Si (space group Fd-3m, cubic), substitutional N on the Si site at the 30° Shockley partial dislocation, Burgers vector 1/6⟨112⟩, line along ⟨110⟩, glide plane (111), core structure: glide set, with its core atoms paired along the line, one defect per 15.4 Å of line / r²SCAN / d<sub>NN</sub>(N) at the dislocation core, q = 0 1.82 Å / q_Löwdin(N) at the dislocation core, defect charge q = 0 -0.88 e / local magnetic moment of N at the dislocation core, charge state 0 (Hirshfeld partitioning) 0.01 Bohr magnetons / distance from the dislocation core center to the most stable site, q = 0 0.8 Å / percentage excess in Voronoi volume, in the pristine core, at its preferred site in charge state 0 1.9 %